{"formula": "interstitial H close to the interface of a nitrided SiO2 layer on 4H-SiC(11-20)", "case": "1.4 Å inside a-SiO2 from interface 1, coordinated by 1 N (q = +1) or 1 Si (q = -1)", "xc": "HISS", "remark": "one site in one model; one charge is only metastable; the H stays a proton, with its electrons on the stack's own atoms; its depth differs with its charge; the same calculation in HSE06 missed its lab check", "position of the +1/0 charge transition level relative to the valence-band maximum of 4H-SiC [eV]": 3.87}